Computed values

DFT-LDA predicts that the (100) MnP surface (Pnma) (film 10.3 angstroms in thickness) has a work function of 4.88 eV.
GGA-PBEsol predicts that a neutral Mg interstitial in SrMgSe2 (R-3m) (under -1.5% of biaxial strain in the (0001) plane ({111} on the underlying cubic axes), 28-atom cell) has a maximum change in position of a host atom of 1.273 Å.
optB86b-vdW predicts that neutral V_Co (next to 6 Co, 1 Ge and 6 Si) in Co4GeSi3 (R3) (32-atom supercell, elemental reference states) (remark: doubtful: it includes the strain energy of another functional's geometry) has a formation energy E_f of 1.41 eV.
PBE+D3(BJ) gives the (100) GeSiO4 surface (Pmn21) (film 5.6 angstroms in thickness) an ionization potential of 8.12 eV.
GGA-PBEsol predicts that Si4Ge3C (P-43m) has a lattice parameter a of 5.249 Å.
HSE gives Tl_Si in SiGe11 (P3m1) (1/4 substitution) a computed energy gap between occupied and unoccupied states of 0.000 eV.
GGA-PBE predicts that Mg3Sn2PbS3Se3 (Cm) has a crystal density of 5.028 g/cm³, an average nearest-neighbour interatomic distance of 2.761 Å, a lattice parameter a of 6.952 Å, a b-axis lattice constant of 12.04 Å, a c of 7.098 Å and a conventional unit cell angle β of 109.0 degrees.
PBE+D2 predicts that In2AsSb (Pmn21) (remark: doubtful: it includes the strain energy of another functional's geometry) has a heat of formation of 0.14 eV/atom.
GGA-PBE predicts that the (110) Mg2CdZnO4 surface (P4mm) (film 11.0 angstroms in thickness) has a computed band gap E_g of 1.18 eV.
r²SCAN gives In_Ge (next to 1 Co, 6 Ge and 3 Ru) in RuCoNiGe6 (P3m1) (1/24 substitution) (remark: doubtful: it includes the strain energy of another functional's geometry) a ΔE_sub of -0.53 eV.
PET-OMat-S (machine-learned potential) predicts that neutral V_C in Hf2TiCN2 (P-3m1) (24-atom supercell, elemental reference states) has a formation energy E_f of 1.89 eV.
GGA-PBEsol predicts that the (11-20) PbSiGe2 surface (R3m) (film 8.3 angstroms in thickness) has a specific surface energy of 0.71 J m-2.
r²SCAN predicts that a (001) film of W2Mo5 (about 10 Å thick ({411} on the underlying cubic axes), with Ta for the outermost Mo) has a work function of 3.51 eV.
r²SCAN gives BaSrCa8 (P4/m) a computed band gap E_g of 0.00 eV.
PBE0@PBE gives Ba2ZrHfO6 (P4/mmm) a computed band gap E_g of 5.81 eV.
r²SCAN gives the (010) TiVO4 surface (Cmmm) (film 6.6 angstroms in thickness) (remark: doubtful: it includes the strain energy of another functional's geometry) a specific surface energy of 0.34 J m-2.
r²SCAN predicts that the (001) MgSiO3 surface (C2/m) (film 16.7 angstroms in thickness) has an ionization potential of 6.29 eV.
DFT-LDA gives HfZrS4 (P2/m) a computed band gap E_g of 0.58 eV.
PBE+D3(BJ) gives ZnPb3O4 (P4mm) a lattice parameter a of 4.018 Å and a c of 9.101 Å.
GGA-PBEsol gives the (110) Si surface (hydrogen-terminated film, 15.5 Å thick) (remark: doubtful: it includes the strain energy of another functional's geometry) an E_surf with the bulk solid and H2 molecules as reference states of 0.186 J m-2.
r²SCAN predicts that the (11-20) MoSiC2 surface (P63mc) (film 6.2 angstroms in thickness) has a work function of 4.76 eV.
PBEsol+D3(BJ) predicts that the (100) surface of T′-La2CuO4 (I4/mmm) (10.0 Å film) (remark: doubtful: it includes the strain energy of another functional's geometry) has a specific surface energy of 1.49 J m-2.
PET-OMAD-S (machine-learned potential) gives the (001) ZrTi4N5 surface (I4/m) (film 8.7 angstroms in thickness) a specific surface energy of 1.29 J m-2.
DFT-LDA gives the (11-20) wurtzite ZnS surface (film 5.7 angstroms in thickness) an ionization potential of 6.43 eV. Measurements on ZnS (phase not stated) find an ionisation energy of 7.5 eV (photothreshold).